Si(100)-(2×1), with one NH2 and one H on each dimer, and every NH2 on the same side of the row, reaction Si-H* + Hf(MeCp)2Me(OMe) → Si-Hf(MeCp)2(OMe)* + CH4 (Hf(MeCp)2Me(OMe) = methoxo(methyl)bis(methylcyclopentadienyl)hafnium), 1.18 nm² cell
functional: ωB97M-V//r2SCAN+rVV10
remark: not checked against measurements; the gaseous product is hardly bound there
reaction energy with the products still adsorbed, referenced to the separated reactants: -0.41 eV

bare tungsten(110), reaction [C4H9S]* + Hf(OtBu)4 → OtBu* + [C4H9S]Hf(OtBu)3 (Hf(OtBu)4 = tetrakis(tert-butoxo)hafnium) at a full inhibitor layer of butanethiol (bound by BuSH → C4H9S* + ½ H2; 6.1 per nm²), supercell area 1.48 nm², p_gas = 10 Pa
functional: transition-state theory on rev-vdW-DF2//r2SCAN+rVV10
remark: not checked against measurements; a surface atom is drawn up, over an unknown barrier; an inhibitor lifts off the surface, over an unknown barrier; from a constrained structure, not a true saddle; with estimated vibrations
base-10 logarithm of the unimolecular rate constant from the adsorbed state in s⁻¹ at 250 °C: -78.3

bare copper(111), reaction Ru(acac)2(CO)2 → Ru(acac)(CO)2* + acac* (Ru(acac)2(CO)2 = bis(acetylacetonato)dicarbonylruthenium), supercell area 1.48 nm², p_gas = 10 Pa
functional: transition-state theory on optB88-vdW//r2SCAN+rVV10
remark: r2SCAN+rVV10 missed its lab check on sticking probabilities; a higher saddle may lie on the way; the adsorbed molecule has a nearly broken bond; the product can fall back, so it assumes a further step that takes 1 s
log10 of net reaction events per site per second at 150 °C, disregarding competing reactions: 2.5
log10 of net reaction events per site per second at 250 °C, disregarding competing reactions: 0.7
log10 of net reaction events per site per second at 350 °C, disregarding competing reactions: -1.7
log10 of net reaction events per site per second at 450 °C, disregarding competing reactions: -3.4

amorphous HfO2 with 6.7 OH per nm², carrying the product of O-H* + Ru(PhEt)(Et-chd) → O-Ru(PhEt)(Et-chd·H)*, reaction Ru(PhEt)(Et-chd·H)* + H2 → RuH(PhEt)(Et-chd·H)* + H* (with that H on an atom that held the fragment), 1.19 nm² cell, gas at 10 Pa
functional: transition-state theory on r2SCAN+rVV10
remark: not checked against measurements; a lower path may exist; one patch of a glass that a learned potential made; the precursor's own reaction is doubtful; the product can fall back, so it assumes a further step that takes 1 s; with estimated vibrations
log10 of net reaction events per site per second at 150 °C, disregarding competing reactions: -23.1
log10 of net reaction events per site per second at 250 °C, disregarding competing reactions: -20.7
log10 of net reaction events per site per second at 350 °C, disregarding competing reactions: -19.0
log10 of net reaction events per site per second at 450 °C, disregarding competing reactions: -17.9

Cl-terminated α-cristobalite SiO2(101) (4.9 Cl/nm²), reaction RuCp2 → Ru(C5H5)* + C5H5* (opening one of the surface's Si-O bonds; RuCp2 = bis(cyclopentadienyl)ruthenium), in-plane cell area 1.63 nm²
functional: HSE06-D3(BJ)//r2SCAN+rVV10
remark: r2SCAN+rVV10 missed its lab check on barriers; other bonds change too
ΔE‡ (from the adsorbed state): 5.91 eV
transition-state energy relative to the separated reactants: 5.37 eV

clean TiN(100) surface, reaction Ru(chd)(CO)3 → Ru(chd)(CO)2* + CO* (Ru(chd)(CO)3 = tricarbonyl(1,3-cyclohexadiene)ruthenium) at a full inhibitor layer of trimethoxy(propyl)silane (bound by Si(nPr)(OMe)3 → SiC5H13O2* + CH3O*; 1.7 per nm²), less one molecule per cell,, supercell area 1.78 nm², p_gas = 10 Pa
functional: transition-state theory on r2SCAN+rVV10
remark: not checked against measurements; the product can fall back, so it assumes a further step that takes 1 s; with estimated vibrations
log10 of net reaction events per site per second at 150 °C, disregarding competing reactions: -5.5
log10 of net reaction events per site per second at 250 °C, disregarding competing reactions: -7.4
log10 of net reaction events per site per second at 350 °C, disregarding competing reactions: -8.6

bare ruthenium(0001), reaction [C9H15N2]* + HfCl4 → Cl* + [C9H15N2]HfCl3* at a full inhibitor layer of 1,3-diisopropylimidazol-2-ylidene (bound by IiPr → C9H15N2* + ½ H2; 1.9 per nm²), supercell area 1.57 nm², p_gas = 10 Pa
functional: transition-state theory on rev-vdW-DF2//r2SCAN+rVV10
remark: not checked against measurements; with estimated vibrations
base-10 logarithm of the unimolecular rate constant from the adsorbed state in s⁻¹ at 250 °C: -8.0

bare Mo(110), reaction MoF6 → MoF5* + F* at a full inhibitor layer of pyridine (bound by pyridine → C5H4N* + ½ H2; 4.6 per nm²), 1.54 nm² cell, gas at 10 Pa
functional: transition-state theory on optB88-vdW//r2SCAN+rVV10
remark: not checked against measurements; each molecule is taken to wait as the bound ion; from a constrained structure, not a true saddle; the adsorbed precursor is ionized, so this holds only at about one per cell; the top may be a constrained point on the way into the layer; with estimated vibrations
base-10 logarithm of the unimolecular rate constant from the adsorbed state in s⁻¹ at 400 °C: 0.8